Q: What does r²SCAN give for tetragonal intermetallic Ti4Mn3Rh [P4/mmm] (-4.5% strain applied along the [110] axis)?
A: The mean transverse strain is 1.677 %.

Task: estimate the PBE0-1/3 result for C12H10CuN12 [P-1] (-0.75% biaxial strain in the (001) plane).
Answer: calculated band gap 5.70 eV